compound	case	functional	remark	result
hydroxylated monoclinic HfO2(-111) surface (2.3 terminal OH/nm², 2.3 bridging OH/nm²)	Cl atom (bonded to W, and to Hf of the surface; one of 3 alike) of intact adsorbed WCl6, coverage 0.76 per nm²	PBEsol ΔSCF on r²SCAN+rVV10 geometries	not checked against measurements; at best metastable, as a reacted form is lower; a bond of the surface opens	Cl 2p3/2 binding energy shift relative to Cl bonded to W in gas-phase WCl6 -1.75 eV
silanol-terminated SiO2 (α-cristobalite, (101) face) with 4.9 single ≡Si–OH sites per nm²	Cl atom (bonded to Mo) of intact adsorbed MoCl5, coverage 0.61 per nm²	HSE06 ΔSCF on r²SCAN+rVV10 geometries	not checked against measurements	Cl 2p3/2 binding energy shift relative to Cl bonded to H in gas-phase HCl -2.13 eV
bare amorphous Al2O3	Cl atom (bonded to Si, and to Al of the surface) of intact adsorbed SiMe3Cl, coverage 0.90 per nm²	PBEsol ΔSCF on r²SCAN+rVV10 geometries	not checked against measurements; one small patch, and a learned potential made the glass; at best metastable, as a reacted form is lower	Cl 2p3/2 binding energy minus that of Cl bonded to Si in gaseous SiMe3Cl 0.95 eV
adsorbate-free W (110) facet	Cl atom (in Cl3Ti; bonded to Ti, and to W of the surface; one of 2 alike) of the adsorbed product of the step TiCl4 → TiCl3* + Cl*, coverage 0.88 per nm²	r²SCAN ΔSCF on r²SCAN+rVV10 geometries	not checked against measurements; the product may have lower forms	Cl 2p3/2 BE shift (after adding the work function of the surface without adsorbates, reference: Cl attached to Ti in TiCl4 vapor) -2.17 eV; Cl 2p3/2 BE shift, initial-state part (adsorbate-free surface WF added, reference: Cl bonded to Ti in gas-phase TiCl4) 0.26 eV; Cl 2p3/2 BE shift due to final-state effects, referenced to Cl bound to Ti in TiCl4 vapor (WF of the adsorbate-free surface added to the BE) -2.43 eV
hydroxylated monoclinic ZrO2(-111) surface (4.5 bridging OH/nm²)	Cl atom (in Cl3Ti; bonded to Ti, and to Zr of the surface; Cl-Ti 2.38 Å, Cl-surface Zr 2.76 Å) of the adsorbed product of the step O-H* + TiCl4 → O-TiCl3* + HCl, coverage 0.75 per nm²	HSE06 ΔSCF on r²SCAN+rVV10 geometries	not checked against measurements; the product may have lower forms	Cl 2p3/2 binding energy shift relative to Cl bonded to Ti in gas-phase TiCl4 -2.66 eV
bare anatase-phase TiO2 (101) substrate	Cl atom (bonded to Zr, and to Ti of the surface; one of 3 alike) of intact adsorbed ZrCl4, coverage 0.86 per nm²	r²SCAN ΔSCF on r²SCAN+rVV10 geometries	not checked against measurements	Cl 2p3/2 binding energy shift relative to Cl bonded to Zr in gas-phase ZrCl4 -2.22 eV; initial-state contribution to the chlorine 2p3/2 chemical shift from chlorine bonded to zirconium in ZrCl4 vapour -0.74 eV; screening contribution to the Cl 2p3/2 binding energy shift with respect to Cl bound to Zr in gaseous ZrCl4 -1.48 eV